Calculated properties

| compound | space group | system | functional | remark | ω_max(Γ) [cm-1] |
|---|---|---|---|---|---|
| vacancy-ordered double perovskite cesium zirconium bromide | - | - | r²SCAN | without LO-TO splitting | 224 |
| cesium dichlorobromide | R-3m, No. 166 | - | PET-MAD-S 1.6 (machine-learned potential) | without LO-TO splitting | 262 |
| HgCd4STe4 | R3m, No. 160 | at the lattice parameters of HgZn4STe4 | r²SCAN | without LO-TO splitting | 316 |
| Cu3VS3Se | R3m, No. 160 | - | r²SCAN | without LO-TO splitting | 446 |
| La2SeF2Cl2 | R-3m, No. 166 | - | HSE06+D3(BJ) | without LO-TO splitting | 331 |
| TaPt8 | I4/mmm, No. 139 | under uniaxial strain of -0.8% in the [100] direction | PET-OMat-S (machine-learned potential) | without LO-TO splitting | 173 |
| AuSnSb2 | Cmmm | - | GGA-PBEsol | without LO-TO splitting | 141 |
| ZrTi2MoGe2 | P4mm, No. 99 | - | PET-OMat-S (machine-learned potential) | without LO-TO splitting | 344 |